DFT results

We ran r2SCAN+U+rVV10 on NiMo2O7 (space group P2/c) and found that its ΔH_f is -1.76 eV per atom.

We ran r2SCAN on NiPt2P6 (space group Pbca) and found that its crystallographic density D_x is 7.81 g/cm³, its energy above the convex hull of competing phases is 26 meV/atom and its cohesive energy is 4.69 eV per atom.